Relaxed structures from a DFT study of Bi on P's site at the In core of the 30° Shockley partial in InP (F-43m)

They can include metastable forms and reference structures, such as a clean host or a free molecule. Learned potentials proposed many of the starting structures, and made any amorphous part.

The defect in the dipole's cell (BiIn288P287, charge +1, net moment 1 μB), relaxed in r2SCAN:
576
Lattice="22.3452 -20.4671 0.9988 21.172 20.4671 -0.9253 0 0 16.707" pbc="T T T"
P 13.009 9.772 -0.404
In 27.541 7.23 -0.256
P 27.511 9.782 -0.256
In 15.435 10.619 -0.274
In 29.906 10.645 -0.342
P 15.476 13.184 -0.25
P 17.894 6.386 -0.227
P 25.14 6.376 -0.194
In 20.311 7.227 -0.191
P 20.285 9.782 -0.206
In 22.697 10.63 -0.202
P 22.701 13.186 -0.162
In 17.9 14.042 -0.17
In 25.106 14.037 -0.198
In 25.209 3.822 -0.136
P 17.984 16.602 -0.075
P 25.136 16.591 -0.114
In 20.407 17.468 -0.055
In 15.859 0.438 0.033
In 22.936 0.415 0.024
P 13.522 -0.482 0.139
In 27.985 -2.979 0.235
Bi 33.005 -3.709 0.277
In 13.548 -3.036 0.293
In 11.176 -6.567 0.484
In 32.95 -6.544 0.496
P 11.227 -4.053 0.495
P 8.737 -7.283 0.621
In 6.351 -3.006 0.739
In 35.668 -2.889 0.893
P 6.396 -0.444 0.873
In 4.064 0.468 0.994
P 42.972 -0.44 1.101
In 40.584 0.431 1.165
P 4.409 3.002 1.245
P 35.721 -0.352 1.29
In 6.861 3.827 1.306
P 6.92 6.382 1.422
In 35.964 3.911 1.51
P 9.977 -0.64 1.631
P 35.975 6.453 1.555
In 9.36 7.191 1.62
P 11.893 2.917 1.718
P 33.551 3.141 1.715
In 31.141 7.295 1.701
P 31.13 9.836 1.731
In 11.808 10.618 1.688
In 14.304 3.818 1.844
P 14.247 6.373 1.765
P 28.756 6.402 1.828
P 16.656 9.782 1.826
In 26.308 10.632 1.839
In 28.803 3.85 1.884
P 21.522 6.377 1.904
In 16.669 7.224 1.853
In 23.931 7.227 1.893
P 23.902 9.782 1.883
In 19.075 10.63 1.881
P 19.097 13.189 1.921
P 26.305 13.186 1.876
In 21.512 14.044 1.937
P 19.181 2.975 1.953
P 26.418 2.973 1.958
In 21.591 3.823 1.968
P 21.579 16.602 2.031
In 23.988 17.469 2.001
P 24.17 -0.442 2.111
P 31.284 -0.409 2.077
In 12.245 0.407 2.143
In 19.343 0.426 2.132
In 26.564 0.421 2.079
In 21.947 -16.615 2.248
P 16.945 -0.429 2.184
In 33.555 0.658 2.168
P 19.537 -17.476 2.293
P 22.008 -14.058 2.334
In 24.425 -13.21 2.341
In 21.993 -6.392 2.339
P 21.92 -3.837 2.261
In 17.099 -2.982 2.298
In 24.33 -2.993 2.269
In 17.211 -13.182 2.394
P 24.443 -10.651 2.372
P 17.203 -10.632 2.425
In 19.613 -9.79 2.374
In 26.864 -9.809 2.418
P 19.582 -7.236 2.357
P 26.855 -7.248 2.387
In 14.752 -6.403 2.447
P 14.706 -3.848 2.407
P 29.182 -3.836 2.384
In 29.279 -6.402 2.464
In 9.964 -3.103 2.477
P 31.727 -10.703 2.564
In 12.374 -9.814 2.565
P 12.356 -7.267 2.609
P 34.183 -7.283 2.639
In 31.574 -2.931 2.551
In 7.533 -6.435 2.717
In 36.611 -6.429 2.829
P 7.562 -3.885 2.777
In 7.827 0.427 2.803
P 36.738 -3.864 2.981
In 39.168 -3.014 3.047
P 2.981 -0.439 3.103
P 39.393 -0.457 3.245
In 0.596 0.439 3.162
In 37.04 0.448 3.35
P 8.137 2.926 3.378
P 37.127 3.006 3.575
In 10.595 3.717 3.747
P 10.587 6.3 3.731
In 34.777 7.28 3.661
In 32.346 4.005 3.801
P 32.346 6.525 3.794
In 13.008 7.188 3.843
P 13.019 9.757 3.792
In 29.923 10.662 3.83
In 27.545 7.249 3.918
P 27.521 9.801 3.918
In 15.438 10.625 3.909
P 15.465 13.191 3.937
P 15.526 2.966 3.969
P 30.003 3.02 3.98
In 17.951 3.816 4.026
In 25.206 3.83 4.038
P 17.888 6.372 3.952
P 25.146 6.384 3.979
In 20.305 7.222 3.987
P 20.287 9.78 3.97
In 22.7 10.634 3.975
P 22.718 13.193 4.014
In 17.891 14.032 4.015
In 25.126 14.054 3.979
In 30.074 0.465 4.147
P 22.809 2.971 4.063
P 17.983 16.59 4.137
P 25.197 16.615 4.062
In 20.396 17.463 4.136
P 20.577 -0.438 4.206
P 27.72 -0.447 4.207
In 15.659 0.422 4.235
In 22.967 0.421 4.189
P 23.135 -17.472 4.335
In 25.557 -16.611 4.34
In 20.712 -2.989 4.344
In 18.356 -16.604 4.396
P 25.63 -14.055 4.434
In 20.808 -13.199 4.429
P 23.204 -7.242 4.436
In 18.376 -6.395 4.448
P 18.313 -3.842 4.378
P 25.532 -3.847 4.387
In 27.94 -2.996 4.44
P 13.22 -0.438 4.368
P 18.397 -14.048 4.473
In 28.055 -13.212 4.501
P 20.814 -10.643 4.462
P 28.09 -10.649 4.517
In 16.003 -9.795 4.525
In 23.228 -9.798 4.457
P 15.974 -7.246 4.518
In 25.622 -6.404 4.463
In 13.474 -2.987 4.474
P 13.601 -10.649 4.621
In 30.519 -9.808 4.63
P 30.529 -7.231 4.572
P 32.989 -3.753 4.599
In 11.113 -6.357 4.67
In 32.951 -6.345 4.671
P 11.058 -3.767 4.687
P 8.733 -7.254 4.796
In 6.439 -2.998 4.908
In 35.452 -2.986 5.023
P 6.742 -0.44 4.998
In 4.299 0.429 5.137
P 42.895 -0.444 5.294
In 33.551 0.669 5.321
P 35.799 -0.452 5.416
In 40.514 0.437 5.375
P 4.449 2.983 5.412
In 6.887 3.816 5.462
P 6.935 6.378 5.584
In 35.97 3.92 5.677
P 35.975 6.459 5.741
P 33.562 3.136 5.85
In 9.367 7.201 5.787
In 11.8 10.66 5.846
P 11.843 2.882 5.926
In 31.133 7.307 5.902
P 31.127 9.846 5.912
In 14.277 3.784 6.036
P 14.237 6.347 5.953
P 28.746 6.418 6.007
In 16.661 7.211 6.03
P 16.655 9.772 6.003
In 26.307 10.628 6.015
P 19.187 2.974 6.126
P 26.402 2.978 6.134
In 21.596 3.823 6.143
In 28.781 3.869 6.052
P 21.525 6.376 6.078
In 23.933 7.225 6.067
P 23.902 9.779 6.059
In 19.076 10.621 6.059
P 19.102 13.181 6.097
P 26.3 13.18 6.058
In 21.516 14.041 6.109
P 31.42 -0.403 6.189
P 21.592 16.6 6.203
In 23.998 17.479 6.162
P 16.966 -0.441 6.279
P 24.136 -0.444 6.304
In 19.357 0.425 6.267
In 26.519 0.425 6.279
In 21.937 -16.61 6.431
P 19.525 -17.474 6.478
P 22.004 -14.054 6.513
In 24.419 -13.197 6.52
P 24.447 -10.64 6.548
P 19.578 -7.237 6.542
In 21.988 -6.395 6.521
P 14.705 -3.858 6.533
P 21.907 -3.841 6.451
P 29.245 -3.817 6.534
In 17.096 -2.991 6.452
In 24.313 -2.994 6.459
In 17.212 -13.181 6.575
P 17.202 -10.631 6.611
In 19.611 -9.79 6.557
In 26.869 -9.799 6.597
P 26.862 -7.237 6.563
In 14.756 -6.411 6.604
In 29.286 -6.384 6.64
In 31.674 -2.943 6.606
In 12.105 0.399 6.565
P 31.731 -10.69 6.737
In 12.374 -9.82 6.701
P 12.358 -7.274 6.697
P 34.167 -7.231 6.786
In 7.528 -6.45 6.906
In 9.93 -3.102 6.916
In 36.598 -6.403 7.017
P 7.533 -3.904 6.997
P 36.652 -3.836 7.13
In 39.096 -2.996 7.207
P 3.011 -0.426 7.191
In 7.686 0.447 7.231
In 0.618 0.439 7.281
P 39.284 -0.437 7.44
In 36.896 0.467 7.584
P 8.094 2.966 7.579
P 9.935 -0.63 7.743
P 37.096 3.015 7.758
In 34.76 7.292 7.844
In 10.564 3.741 7.942
P 10.578 6.32 7.907
In 32.343 3.916 7.966
P 32.351 6.463 7.958
In 13 7.209 8.013
P 13.011 9.783 7.952
In 29.906 10.647 8.013
P 15.56 2.965 8.142
P 29.983 3.013 8.13
P 17.898 6.384 8.128
In 27.535 7.241 8.103
P 20.29 9.778 8.149
P 27.509 9.79 8.099
In 15.437 10.631 8.08
P 15.468 13.196 8.105
In 30.148 0.471 8.236
P 22.801 2.97 8.245
In 17.969 3.833 8.199
In 25.201 3.827 8.222
P 25.136 6.38 8.16
In 20.316 7.224 8.164
In 22.701 10.627 8.153
P 22.706 13.182 8.192
In 17.895 14.041 8.182
In 25.11 14.036 8.157
P 25.144 16.59 8.24
P 27.767 -0.435 8.345
P 17.969 16.601 8.277
In 20.395 17.471 8.297
P 20.525 -0.433 8.393
In 15.862 0.434 8.388
In 22.925 0.418 8.377
P 23.145 -17.473 8.503
In 25.568 -16.613 8.5
In 20.683 -2.985 8.522
P 13.524 -0.483 8.494
In 18.335 -16.612 8.579
P 25.634 -14.056 8.599
In 20.803 -13.203 8.609
P 20.818 -10.646 8.639
In 23.232 -9.799 8.636
P 23.211 -7.242 8.612
In 18.359 -6.391 8.628
In 25.627 -6.397 8.638
P 18.281 -3.836 8.558
P 25.561 -3.839 8.551
In 13.549 -3.037 8.647
In 27.977 -2.983 8.589
P 18.393 -14.055 8.652
In 28.064 -13.223 8.668
P 28.092 -10.657 8.691
In 15.984 -9.791 8.704
P 15.952 -7.237 8.699
P 30.528 -7.232 8.746
P 32.986 -3.755 8.721
P 13.572 -10.623 8.799
In 30.518 -9.808 8.806
In 11.177 -6.566 8.838
In 32.951 -6.339 8.845
P 11.228 -4.052 8.848
P 8.738 -7.281 8.974
In 6.358 -3.006 9.093
In 35.423 -2.934 9.212
P 6.399 -0.444 9.226
In 4.067 0.471 9.348
P 42.947 -0.436 9.447
In 40.55 0.426 9.512
P 35.612 -0.395 9.618
P 4.413 3.004 9.599
In 6.864 3.833 9.659
P 6.924 6.389 9.775
In 35.925 3.897 9.871
P 35.969 6.444 9.91
P 9.978 -0.64 9.986
P 33.52 3.129 10.039
In 9.363 7.201 9.971
In 11.799 10.663 10.02
P 11.895 2.916 10.07
P 14.252 6.369 10.111
In 31.142 7.293 10.058
P 31.13 9.836 10.084
In 14.306 3.814 10.195
In 28.804 3.852 10.239
P 28.755 6.405 10.179
In 16.671 7.225 10.204
P 16.659 9.784 10.175
P 23.905 9.78 10.24
In 19.078 10.63 10.233
In 26.309 10.632 10.198
P 26.307 13.186 10.232
P 31.256 -0.446 10.333
P 19.183 2.974 10.31
P 26.416 2.975 10.309
In 21.593 3.822 10.327
P 21.524 6.376 10.261
In 23.933 7.226 10.252
P 19.098 13.188 10.27
In 21.512 14.043 10.287
In 23.991 17.47 10.349
In 26.553 0.422 10.423
P 21.584 16.601 10.372
P 16.947 -0.43 10.54
P 24.159 -0.441 10.46
In 12.247 0.407 10.496
In 19.346 0.426 10.491
P 19.527 -17.483 10.647
In 21.938 -16.618 10.601
P 21.906 -3.841 10.611
In 24.311 -2.993 10.611
P 22.005 -14.061 10.687
In 17.201 -13.188 10.75
In 24.422 -13.211 10.694
P 24.444 -10.652 10.725
In 19.609 -9.793 10.728
P 19.578 -7.239 10.71
P 26.852 -7.25 10.738
In 21.989 -6.395 10.691
P 29.218 -3.839 10.703
In 17.098 -2.982 10.654
In 31.639 -2.956 10.709
In 33.503 0.662 10.665
P 17.2 -10.636 10.778
In 26.865 -9.81 10.77
In 14.751 -6.403 10.801
In 29.272 -6.399 10.811
P 14.706 -3.848 10.762
In 9.967 -3.104 10.832
P 31.73 -10.69 10.915
In 12.373 -9.813 10.92
P 12.355 -7.266 10.963
P 34.166 -7.226 10.961
In 7.535 -6.436 11.072
P 7.565 -3.886 11.132
In 36.6 -6.403 11.184
In 7.829 0.428 11.157
P 36.659 -3.84 11.285
In 39.11 -3.01 11.371
P 2.974 -0.437 11.45
In 0.585 0.438 11.506
P 39.363 -0.458 11.589
In 36.975 0.379 11.694
P 8.137 2.926 11.73
P 37.097 2.962 11.918
In 34.773 7.28 12.014
In 10.595 3.718 12.098
P 10.587 6.3 12.08
P 32.346 6.521 12.148
P 13.022 9.755 12.108
In 32.375 3.996 12.156
In 13.008 7.187 12.181
In 29.926 10.656 12.188
P 15.527 2.965 12.323
P 30.022 3.004 12.307
P 17.888 6.373 12.305
P 25.151 6.38 12.336
In 20.306 7.223 12.342
In 27.553 7.242 12.277
P 20.287 9.781 12.325
P 27.524 9.796 12.276
In 15.436 10.63 12.253
In 22.7 10.635 12.33
P 15.462 13.196 12.281
In 25.125 14.055 12.333
In 30.085 0.439 12.432
P 22.816 2.97 12.421
In 17.951 3.816 12.381
In 25.215 3.825 12.396
P 22.717 13.194 12.367
In 17.889 14.035 12.36
P 17.984 16.593 12.441
P 25.196 16.616 12.413
P 27.715 -0.448 12.542
In 22.976 0.419 12.549
In 20.395 17.464 12.468
P 20.583 -0.437 12.564
In 15.66 0.422 12.59
P 23.133 -17.473 12.685
In 18.319 -16.624 12.744
In 25.555 -16.612 12.692
P 25.518 -3.855 12.716
P 18.314 -3.842 12.734
In 20.713 -2.989 12.701
In 27.919 -2.997 12.737
P 13.222 -0.438 12.723
P 18.388 -14.063 12.824
P 25.629 -14.056 12.786
In 20.797 -13.208 12.781
P 20.809 -10.65 12.814
In 23.223 -9.804 12.809
P 23.2 -7.247 12.788
In 18.377 -6.394 12.802
In 25.618 -6.41 12.814
P 32.99 -3.73 12.827
In 13.475 -2.988 12.829
In 28.055 -13.213 12.854
P 28.091 -10.65 12.87
In 16.002 -9.795 12.878
P 15.974 -7.246 12.872
P 30.531 -7.231 12.916
P 13.602 -10.648 12.974
In 30.521 -9.808 12.985
In 11.114 -6.358 13.025
In 32.947 -6.322 13.017
P 11.059 -3.768 13.043
P 8.734 -7.259 13.152
In 6.439 -2.999 13.261
P 6.739 -0.44 13.349
In 35.455 -2.964 13.387
In 4.294 0.427 13.486
In 33.587 0.664 13.472
P 42.89 -0.443 13.639
In 40.505 0.433 13.714
P 35.828 -0.46 13.834
P 4.446 2.98 13.763
In 6.885 3.811 13.815
P 6.932 6.372 13.936
In 35.954 3.913 14.016
P 35.979 6.456 14.089
In 9.365 7.192 14.138
P 33.568 3.109 14.213
In 11.812 10.623 14.172
P 11.841 2.882 14.278
P 14.233 6.35 14.298
In 31.141 7.295 14.259
P 31.13 9.837 14.269
In 14.274 3.787 14.386
In 28.812 3.841 14.391
P 21.525 6.376 14.433
P 28.757 6.397 14.36
In 16.657 7.212 14.38
In 23.934 7.224 14.422
P 16.651 9.774 14.35
P 23.902 9.778 14.414
In 19.071 10.625 14.41
In 26.307 10.626 14.37
P 19.098 13.185 14.445
P 26.299 13.178 14.412
P 31.426 -0.303 14.502
P 19.189 2.975 14.481
P 26.421 2.971 14.49
In 21.598 3.822 14.498
In 21.513 14.044 14.46
P 21.584 16.603 14.545
In 23.993 17.479 14.511
P 16.968 -0.439 14.635
In 19.361 0.425 14.623
In 26.549 0.419 14.632
In 31.513 -2.826 14.676
P 24.158 -0.444 14.663
P 19.517 -17.477 14.82
In 21.929 -16.613 14.778
P 21.918 -3.839 14.803
P 29.171 -3.831 14.841
In 17.099 -2.99 14.808
In 24.327 -2.995 14.807
P 22 -14.057 14.863
In 17.212 -13.182 14.924
In 24.415 -13.202 14.871
P 24.441 -10.645 14.9
In 19.612 -9.79 14.909
In 26.863 -9.805 14.948
P 19.58 -7.236 14.896
P 26.858 -7.243 14.914
In 21.991 -6.394 14.874
P 14.708 -3.858 14.888
In 12.103 0.399 14.917
P 17.204 -10.631 14.963
In 14.757 -6.411 14.958
In 29.285 -6.398 14.98
P 31.73 -10.701 15.089
In 12.374 -9.821 15.055
P 12.359 -7.275 15.052
P 34.185 -7.279 15.103
In 7.527 -6.451 15.259
In 9.928 -3.102 15.271
In 36.604 -6.412 15.373
P 7.53 -3.905 15.352
P 36.722 -3.846 15.457
In 39.15 -3 15.532
P 3.009 -0.427 15.542
In 0.615 0.436 15.628
In 7.682 0.445 15.583
P 39.332 -0.442 15.809
In 36.96 0.49 15.914
P 8.091 2.962 15.933
P 9.932 -0.63 16.095
P 37.113 3.034 16.098
In 34.765 7.292 16.189
In 10.562 3.738 16.295
In 32.369 3.901 16.307
P 10.576 6.315 16.261
P 32.36 6.452 16.323
In 13 7.201 16.365
P 15.556 2.97 16.495
P 30.004 3.01 16.498
In 30.187 0.466 16.6
P 22.808 2.968 16.598
In 17.966 3.835 16.551
P 20.534 -0.433 16.747
P 27.8 -0.432 16.717
P 23.138 -17.476 16.851
In 18.35 -16.603 16.927
In 25.561 -16.621 16.851
P 18.29 -3.833 16.912
P 25.569 -3.838 16.907
In 20.695 -2.984 16.877
P 25.624 -14.067 16.951
P 18.399 -14.048 17.003
In 20.808 -13.199 16.961
In 28.053 -13.243 17.02
P 28.07 -10.682 17.044
P 20.82 -10.642 16.992
In 23.233 -9.796 16.989
P 23.214 -7.239 16.965
In 18.362 -6.389 16.981
In 25.632 -6.397 16.992
In 15.986 -9.79 17.056
P 30.492 -7.286 17.099
P 15.954 -7.236 17.053
P 13.575 -10.623 17.152
In 30.493 -9.851 17.159
